DFT results

rSCAN predicts that NaLaIrO4 (I4mm) (remark: doubtful: it includes the strain energy of another functional's geometry) has a ΔH_f of -2.1 eV/atom.